| Formula | Space group | System | Functional | Remark | Result |
|---|---|---|---|---|---|
| GeS2 in non-crystalline form | - | reaction Ge-S + H2S → Ge-SH + H-S of one molecule with one Ge-S bond, one bond selected for low ETS, r = 2.15 Å, CN(attacked Ge) = 3 S, CN(leaving S) = 2 Ge, θ(Ge–S–Ge) = 105° | PBE0-D3(BJ) on r²SCAN+rVV10 geometries | barely checked against measurements; a learned potential made the glass; probably about 0.2 eV too low, to judge by coupled cluster on molecules; the attacked bond doesn't fully break | transition-state energy relative to the gas-phase molecule and pristine glass -0.35 eV; barrier height from the molecule's lowest-energy configuration adjacent to the bond 0.87 eV |
| the reaction SiH3Br* → SiH3* + Br* on Mo/Si-terminated tetragonal MoSi2(110) | - | - | rev-vdW-DF2 | it probably has a faster way to split | d(Si–Br) at the transition state for the bond being cleaved 2.99 angstrom; ν_imag of the transition state (magnitude, slab frozen) 47 cm⁻¹; Bader charge on the adsorbate in the transition state (net) -0.58 e; ΔE_ZPE‡ for the forward reaction -0.01 eV |
| the reaction Mo((CH3)3CN)2(N(CH3)2)2* → Mo((CH3)3CN)2(N(CH3)2)* + N(CH3)2* on Mo(110) precovered with 14.3 Zn per nm² | - | 1.75 nm² cell | r²SCAN+rVV10//rev-vdW-DF2 | the same calculation in rev-vdW-DF2 missed its lab check on clean surfaces' barriers; DFT didn't follow the whole path | activation barrier relative to the adsorbed reactant 0.79 eV; transition-state energy relative to the gas-phase reactant -0.95 eV |
| amorphous SiO2 with 4.1 F atoms/nm² | - | O atom (bonded to C and Hf; one of 3 alike) of intact adsorbed Hf(OMe)4, adsorption density 0.69 nm⁻² | r²SCAN+rVV10 | one small patch, and a learned potential made the glass; the surface is metastable, as it has a lower form; at best metastable, as a reacted form is lower | d_O-C 1.39 angstrom; d_O-Hf 1.91 angstrom; z − z(top heavy atom of the adsorbate-free surface) 3.1 angstrom |
| HfZrO4 | Pc | Sc substitutional on Hf paired with an O monovacancy (Sc_Hf–V_O), polar orthorhombic phase, Hf and Zr in alternate (001) planes, charge -1, on the O site with 2 Hf at 2.13 to 2.25 Å and 2 Zr at 2.13 to 2.26 Å, atom: Hf with 6 O at 2.05 to 2.19 Å, 2.1 Å from the defect | HSE06 ΔSCF on r²SCAN geometries | such values missed their lab check, which had only other elements; the frozen core may make Hf's shifts 10 to 20% too large | Hf 4f core-level binding energy shift from the defect-free crystal -1.04 eV |
| amorphous In-Ga-O with In:Ga = 1:1 | - | O atom (bonded to 1 In and 2 Ga; 3.61 Å from the defect) at interstitial H (charge -1; as a hydroxyl; nearest metals Ga at 2.3 Å, Ga at 2.5 Å, In at 2.5 Å, In at 3.2 Å and In at 3.2 Å) | r2SCAN | not checked against measurements; a learned potential made the glass; metals trap two of the electrons, and in HSE06 such forms are almost never as stable as charge +1; includes a lasting rearrangement of the glass; without the cell's charged background, about 0.2 eV higher per unit of positive charge; with the core hole its sign may differ | initial-state contribution to the O 1s binding energy shift from the average over O atoms in the defect-free film -0.11 eV; change in the atom's initial-state O 1s binding energy on introducing the defect -0.42 eV |
| am-In2O3 | - | In atom (bonded to 6 O at 2.06 to 2.64 Å), quenched sample no. 5, free of defects | r²SCAN with semicore states | such values missed their lab check, which had only other elements; a learned potential made the glass | C_Q(¹¹⁵In) -363 MHz |
| conversion of WBr5(g) + 5/2 BH3(g) into W(s) + 5/2 BHBr2(g) + 5/2 H2(g) | - | - | ωB97M-V with measured sublimation enthalpies | this method missed its lab check | ΔH_rxn(298 K) -3.75 eV |
| gas-phase abstraction from HfF4 by GeH3 to form HfF3 and GeH3F | - | - | PW6B95-D3(BJ)//ωB97X-D3(BJ) | the same calculation in ωB97M-V missed its lab check on activation energies; the saddle lies below the separated products; strong spin-orbit coupling is left out | 298 K activation enthalpy for the doublet channel measured from the separated-reactant asymptote 82.4 kJ mol⁻¹ |
| zinc blende GaN with Li on 4.17% of the cation sites and Nb on 4.17% of the cation sites | - | stress-free, one quasi-random Ga44Li2Nb2N48 cell | r²SCAN+rVV10 | - | ECN of Ga 3.9; average length of bonds to Ga 1.944 angstrom; ECN of Nb 3.9; average length of bonds to Nb 1.945 angstrom; ECN of Li 3.7; average length of bonds to Li 2.008 angstrom |
| SiC | F-43m | interstitial Si at the C-core 90° Lomer dislocation, Burgers vector 1/2⟨110⟩, line along ⟨110⟩, glide plane (001), core structure: 5/7 ring, one defect per 12.3 Å of line | dielectric-dependent r²SCAN hybrid on r²SCAN geometries | the same calculation in r2SCAN missed its lab check in Si; may be much too strong, as the cell's other dislocations add to the shear; an electronic state is unsure; the crystal between the cell's cores is strongly sheared | defect–dislocation binding energy at midgap EF, q = 0 at the core and q = +3 in the bulk, positive for attraction 3.92 eV |
| reaction SiH3CH3* → CH3* + SiH3* on Si-terminated PtSi(011) (axes b < a < c) precovered with 5.1 F per nm² | - | supercell area of 1.58 nm² | r²SCAN+rVV10//rev-vdW-DF2 | not checked against measurements; it may split as it lands; the surface itself rearranges; the layer rearranges into a higher form than its reference, and a lower one may exist | ΔEr (each adsorbed species calculated separately) 0.04 eV |
| the reaction SiF2N(CH3)2* → SiFN(CH3)2* + F* on Si/Ti-terminated C54-TiSi2(131) (axes a < b < c) | - | - | r²SCAN+rVV10//rev-vdW-DF2 | the same calculation in rev-vdW-DF2 missed its lab check | activation barrier relative to the adsorbed reactant 0.12 eV |
| tetragonal perovskite BaTiO3 | - | Nb substitutional on Ba (Nb_Ba) | DD-RSH-CAM | the perfect host is probably unstable at 0 K | zero-phonon line for hole capture in charge state +2 2.85 eV; reorganisation energy λ for hole capture by a centre of charge +2 1.32 eV; mean phonon energy ħω for hole capture at q = +2 64 meV; classical hole capture barrier (q = +2) 0.44 eV; vertical emission energy for radiative hole capture by the +2 state 1.53 eV; luminescence band width at 300 K for capture of a hole by the defect with charge +2 0.74 eV |
| amorphous In-Ga-Zn oxide (In:Ga:Zn = 3:2:1) | - | O atom (neighbours Ga at 1.90 Å (which has 5 O), Zn at 1.99 Å (5 O), In at 2.10 Å (6 O); 2.47 Å from the defect) at an O vacancy (charge 0; the missing O was bonded to 1 In and 2 Ga; nearest metals Ga at 1.5 Å, Ga at 1.7 Å, In at 2.7 Å, Ga at 3.3 Å and Zn at 3.6 Å), 1 eV broadening, energy scale calibrated to ZnO's measured peak | LAK with a full core hole on r²SCAN geometries | not checked against measurements; a learned potential made the glass | O K-edge absorption intensity at the top of peak 1 of 2 (as a cross section) 1.14 Mb; maximum cross-section σ_max of O K-edge absorption peak 2 of 2 0.71 Mb |
| amorphous In-Ga-O with In:Ga = 2:1 | - | Ga atom (bonded to 5 O; 3.95 Å from the defect) at interstitial H (charge -1; as H on metal; nearest metals Ga at 1.7 Å, In at 1.9 Å, In at 2.9 Å, In at 3.2 Å and Ga at 3.6 Å) | LAK on r²SCAN geometries | such values missed their lab check; a learned potential made the glass; usually not the lowest form at this charge | gallium-71 quadrupolar coupling C_Q 10.6 MHz |
| amorphous Ga-Zn-O with Ga:Zn = 5:1 | - | Ga atom (bonded to 4 O; 3.39 Å from the defect) at an O vacancy holding one H (charge +1; as H on metal; the missing O was bonded to 3 Ga; nearest metals Ga at 1.7 Å, Ga at 2.3 Å, Ga at 2.5 Å, Ga at 2.9 Å and Ga at 3.3 Å) | HSE06 on r²SCAN geometries | such values missed their lab check; a learned potential made the glass; the sign means little, as η is near 1 | gallium-71 quadrupolar coupling C_Q -11.9 MHz |
| cubic Y2O3 | Ia-3 | Sb substitutional on Y (Sb_Y), at the Y site with 6 O neighbors (average distance 2.28 Å), spin moment 1 μB in the -1 charge state and 0 μB in the -2 charge state | r²SCAN + one-dimensional multiphonon theory with HSE06 coupling | one charge is never the lowest (negative U); such values missed their lab check badly, and real capture can be far faster | electron capture cross section by direct multiphonon emission at 300 K for the defect in charge state -1 2.2e-17 cm² |
| amorphous In-Zn-O with In:Zn = 5:1 | - | In atom (bonded to 5 O; 3.56 Å from the defect) at an O vacancy holding one H (charge +1; as H on metal; the missing O was bonded to 3 In; nearest metals In at 1.9 Å, In at 2.0 Å, In at 2.1 Å, In at 3.6 Å and In at 3.7 Å) | r2SCAN | not checked against measurements; a learned potential made the glass; without the cell's charged background, about 0.2 eV higher per unit of positive charge; with the core hole its sign may differ | initial-state contribution to the In 1s binding energy shift from the average over In atoms in the defect-free film 0.44 eV; change in the atom's initial-state In 1s binding energy on introducing the defect 0.03 eV |
| beta-Ga2O3 | - | Cl substitutional on O paired with a N substitutional on O (Cl_O–N_O), charge +1, spin 1/2, on the O site with 3 Ga at a mean 1.91 Å and the O site with 3 Ga at a mean 1.87 Å, about C1 symmetry, nucleus: Ga with 3 O at 1.83 to 1.86 Å and 1 N at 1.89 Å, 1.89 Å from the atom with the most spin | PBEsol on HSE06 geometries | - | ⁶⁹Ga quadrupolar coupling constant CQ 15.5 MHz; net unpaired spin inside the atomic Voronoi polyhedron 0.001 electrons |
| the reaction 4 Al(C2H5)3(g) + TiCl4(g) → Ti(s) + 4 Al(C2H5)2Cl(g) + 4 C2H4(g) + 2 H2(g) | - | - | rev-vdW-DF2 | this method missed its lab check, putting depositions too far uphill | ΔG_rxn (200 °C, each gas at 1 bar) -0.19 eV; ΔG_rxn (300 °C, each gas at 1 bar) -0.85 eV; ΔG_rxn (400 °C, each gas at 1 bar) -1.50 eV |
| prereaction complex for the ligand exchange TaHI4(g) + BH3(g) → TaH2I3(g) + BH2I(g) | - | multiplicity = 1 | PBE0-D3(BJ)//ωB97X-D3(BJ) | not checked against measurements | enthalpy at 298 K with respect to the infinitely separated reactants -153.5 kJ mol⁻¹ |
| amorphous Al2O3 with 7.2 F/nm² | - | ligand transfer F* + AlH(CH3)2 → H* + AlF(CH3)2, which hands H to a top Al atom (originally bonded to 2 O and 2 F), 1.11 nm² supercell | ωB97M-V//r²SCAN+rVV10 | not checked against measurements; one patch of a glass that a learned potential made; the surface is metastable, as it has a lower form | energy of the most strongly bound state found relative to the separated reactants -2.35 eV; E(separated products) − E(most strongly bound state found) 2.18 eV |
| amorphous In-Zn-O with In:Zn = 1:2 | - | O atom (bonded to 1 In and 2 Zn; 1.42 Å from the defect) at interstitial H (charge +1; as a hydroxyl; nearest metals Zn at 2.4 Å, Zn at 2.4 Å, Zn at 2.5 Å, Zn at 2.6 Å and In at 2.6 Å) | r2SCAN | such values missed their lab check; a learned potential made the glass | nuclear quadrupole coupling constant C_Q of ¹⁷O 2.44 MHz; asymmetry parameter η of the electric field gradient tensor 0.64 |
| F-doped GaN (P63mc, 6.25% of N sites substituted, 2.7×10²¹ cm⁻³) | - | dopants neutral and periodically arranged, cell fixed at undoped r2SCAN, Wyckoff site symmetry m, no SOC | LAK on r²SCAN geometries | not checked against measurements; another form is close in energy, and other methods may prefer it | doping-induced shift of the lowest VBM-derived level -0.158 eV; share of the valence-band-edge spectral weight in the lowest split level 37 %; shift caused by doping in the second lowest of the levels split from the top of the valence band -0.106 eV; share of the valence-band-edge spectral weight in the second-lowest split level 43 % |
| gas-phase abstraction channel Cu(iPr-amd) + O → Cu(CH3CH(CH2)NC(CH3)NCH(CH3)CH3) + OH | - | iPr-amd: N,N'-diisopropylacetamidinate | r²SCAN-D4//ωB97X-D3(BJ) | the same calculation in ωB97M-V missed its lab check on transition metals' reaction enthalpies | ΔrH(298 K) -91.3 kJ mol⁻¹ |
| monoclinic HfO2 | - | S substitutional on O paired with an Y substitutional on Hf (S_O–Y_Hf), charge 0, spin 1/2, on the O site with 3 Hf at a mean 2.08 Å, about C1 symmetry, nucleus: Y with 6 O at 2.16 to 2.32 Å and 1 S at 2.90 Å, part of the defect, 2.9 Å from the atom with the most spin | PBEsol on HSE06 geometries | this charge is never the stable one; the isotropic part lacks core polarization | isotropic hyperfine constant a of yttrium-89 -3.79 MHz; ⁸⁹Y uniaxial hyperfine constant (A∥ − a_iso)/2 -1.57 MHz |
| a free-standing (111) film of 6 cation layers cut from polar orthorhombic (Pca21) HfO2 | - | polar axis c, with 1 × (OH⁻ added on the positive face and H⁺ added on the negative face), doped with 2 Al for Hf and 1 O vacancy per 45 Å² cell, dopants in the outermost cation layer at the polarization's positive face | one-shot HSE06 on r²SCAN+rVV10 orbitals and geometries | not checked against measurements; includes a lasting rearrangement of the host; sensitive to the arrangement of H; the k-mesh can miss a band edge | ionization potential (IP) on the positive-polarization side 7.72 eV; VBM depth below the vacuum level of the negative polar face 6.88 eV; P+ surface electron affinity 1.91 eV; electron affinity E_vac − EC on the side with negative bound polarization charge 1.07 eV; computed electronic band gap (counting any surface states) 5.81 eV |
| the reaction H2O* + Cl* → HCl* + OH* on Al-terminated Ni2Al3(10-11) | - | - | harmonic transition-state theory on optB88-vdW//rev-vdW-DF2 | the same calculation in rev-vdW-DF2 missed its lab check on barriers; a lower minimum lies just before the saddle | lg(kf/s⁻¹) at 200 °C, site-normalised, unit coverages 6.5; lg(kf/s⁻¹) at 300 °C, site-normalised, unit coverages 7.7; lg(kf/s⁻¹) at 400 °C, site-normalised, unit coverages 8.5 |
| Pd2Si | P-62m | Be substitutional on Si (Be_Si), lowest of the nonequivalent sites, elemental-reference or zero-vacancy-energy bounds for the rich limits, equilibrium with other compounds disregarded | optB86b-vdW on r²SCAN geometries | not checked against measurements | defect formation energy of dissolved Be, Pd-rich chemical potentials, bulk Be reference -1.30 eV; defect formation energy of dissolved Be, Si-rich chemical potentials, bulk Be reference 0.72 eV |
| rutile GeO2 | - | Br hopping between interstitial positions, path: the lowest for long-range travel, charge -1 | PBEsol | a rival form or path lies close; not checked against measurements | minimum eigenvalue of ΔPij = Pij(saddle) − ⟨Pij(ground state)⟩, averaged over orientations, P being the elastic dipole tensor (positive for expansion) -10.3 eV; ΔP2 (ΔP1 ≤ ΔP2 ≤ ΔP3), principal values of the saddle-point elastic dipole minus the orientation-averaged ground-state dipole, positive = expansive 3.8 eV; max. principal value of the migration dipole tensor, transition state minus orientational average of the ground state (> 0 for expansion) 5.0 eV |
| amorphous In-Ga oxide (In:Ga = 3:1) | - | O atom (bonded to 3 In at 2.09 to 2.10 Å), defect-free, quenched sample 7 | r²SCAN with semicore states | such values missed their lab check; a learned potential made the glass | nuclear quadrupole coupling constant C_Q of ¹⁷O 3.64 MHz |